trigonal SnPtSe4 in P-3m1, neutral Pt antisite on the Se site (next to 3 Sn), 24 atoms/cell by rev-vdW-DF2 → mean outward NN displacement Δr around the defect -0.191 angstrom, largest atomic shift in the host crystal 0.275 angstrom
(11-20)-oriented trigonal Nb4V2Mo3 surface in P-3m1, d_slab = 9.0 Å by SevenNet-0 (machine-learned potential) → surface formation energy 2.46 J m-2